Q: What does r2SCAN+rVV10 give for GeSi₃C₄ (P6₃mc)?
A: The V/N is 11 Å³ per atom.

Q: What does r2SCAN+rVV10 give for RbBr₃ (Pnma)?
A: The V/N is 34 Å³ per atom.

Task: estimate the r2SCAN meta-GGA result for SrNi7Al8 (P63/mmc).
Answer: V/N 14 Å³ per atom

Q: What does r2SCAN meta-GGA give for ScW3B4 (Amm2)?
A: The V/N is 11 Å³ per atom.

Task: estimate the r2SCAN meta-GGA result for Lu₈Hf₆O₂₃ (P1) (spin-restricted).
Answer: V/N 13 Å³ per atom

Task: estimate the r2SCAN+rVV10 result for Na₂Ni₃Ge₄ (P-3m1).
Answer: V/N 18 Å³ per atom

Task: estimate the r2SCAN meta-GGA result for CaScHf₂N₄ (Imma).
Answer: V/N 12 Å³ per atom

Task: estimate the r2SCAN meta-GGA result for GdBe2Ge2 (I4/mmm).
Answer: V/N 16 Å³ per atom

Task: estimate the r2SCAN meta-GGA result for TlTe₂ (I4/mcm).
Answer: V/N 35 Å³ per atom

Task: estimate the r2SCAN+rVV10 result for ScGeAsO₆ (P312).
Answer: V/N 10 Å³ per atom

Q: What does r2SCAN meta-GGA give for Li6Zn3Ga2WS12 (P222)?
A: The V/N is 20 Å³ per atom.

Q: What does r2SCAN meta-GGA give for Na₁₄Cd₃Sb₄O₂₀ (P-1)?
A: The V/N is 12 Å³ per atom.